{"compound": "4H-SiC", "system": "B–Si defect pair (B_C–Si_C), 4H polytype, charge 0, spin 1/2, on the quasi-cubic site of C and the quasi-cubic site of C, about C1 symmetry, nucleus: Si with 4 C at 1.88 to 1.89 Å, 4.78 Å from the atom with the most spin", "method": "DD-PBE0 on HSE06 geometries", "remark": "the isotropic part lacks core polarization", "A_iso(²⁹Si) [MHz]": -9.69, "anisotropic part b of the silicon-29 hyperfine interaction (where A∥ = a + 2b) [MHz]": -1.86}
{"compound": "diamond cubic Si", "system": "Au–Ge defect pair (Au_Si–Ge_Si), charge +1, spin 1, about Cs symmetry, nucleus: Si with 3 Si at 2.34 to 2.37 Å and 1 Au at 2.43 Å, 2.43 Å from the atom with the most spin, mean of 2 alike", "method": "PBEsol on HSE06 geometries", "remark": "the ground state is unsure; the isotropic part lacks core polarization", "A_iso(²⁹Si) [MHz]": -28.4, "anisotropic part b of the silicon-29 hyperfine interaction (where A∥ = a + 2b) [MHz]": -11.0}